crystal  space group  system  method  remark  result
AuCu2Al3  P4/mmm  -  SevenNet-0 (machine-learned potential)  -  elastic stiffness constant C$_{11}$ 115.7 GPa; elastic stiffness constant C$_{12}$ 122.0 GPa; elastic stiffness constant C$_{13}$ 123.3 GPa; elastic stiffness constant C$_{33}$ 167.5 GPa; elastic stiffness constant C$_{44}$ 23.45 GPa
Ru$_{2}$TaTi$_{2}$V$_{2}$Zr  P$\bar{4}$m2, #115  -  DFT-HSE06  -  net magnetic moment μ 0.0 μB per atom
CInN$_{2}$Ti$_{4}$  P$\bar{6}$m2, #187  -  MACE-MPA-0 (machine-learned potential)  -  elastic stiffness constant C$_{44}$ 79.66 GPa; Voigt-Reuss-Hill Poisson ratio ν$_{VRH}$ 0.282; longitudinal sound speed in the polycrystalline material 7.667 km/s; aggregate shear-wave velocity V$_{S}$ 4.222 km/s; Θ$_{D}$ (elastic) 606.3 K
Fe4Ti3Si  Im-3m  -  MS2  -  calculated band gap 0.0 eV
MgPtRuTa  F$\bar{4}$3m, #216  -  DFT-PBEsol  doubtful: the cell is unstable against strain in DFT  elastic stiffness constant C$_{11}$ 155.9 GPa; elastic stiffness constant C$_{12}$ 239.8 GPa; elastic stiffness constant C$_{44}$ 97.54 GPa
ordered In$_{0.875}$Al$_{0.125}$N  Cm, #8  under 8 GPa  DFT-r2SCAN  -  V/N 14 Å³/atom
InIrRh$_{6}$  P4/mmm, #123  +3% [001] uniaxial strain  rev-vdW-DF2  -  electronic DOS in a window of about ±0.2 eV centered on the Fermi energy 0.938 states/eV per atom
Fe3PtNi12  P4/mmm  -  PET-OMat-S (machine-learned potential)  without LO-TO splitting  highest Γ-point phonon frequency 277 cm-1
AlCdCuSe$_{3}$  Cm, #8  -  SevenNet-l3i5 (machine-learned potential)  -  formation energy -0.6 eV atom⁻¹
Ba$_{2}$BiInP  P2$_{1}$/m, #11  under 0.5 GPa  v2-sregTM  -  electronic DOS in a window of about ±0.2 eV centered on the Fermi energy 0.462 states/eV per atom
BeCd$_{5}$Te$_{6}$  P3m1, #156  -  DFT-HSE06  -  calculated min. direct gap 1.694 eV
CoMoTiW  Imm2, #44  -  DFT-r2SCAN  -  electronic DOS in a window of about ±0.2 eV centered on the Fermi energy 0.712 states/eV per atom; average v$_{F}$ 3.967 10⁵ m/s; spin polarization near E$_{F}$ 23.18 %; Hill-averaged shear modulus G$_{H}$ 85.42 GPa; isotropic Young's modulus in the Voigt–Reuss–Hill (VRH) scheme 226.4 GPa; maximum local spin moment 1.626 μ_B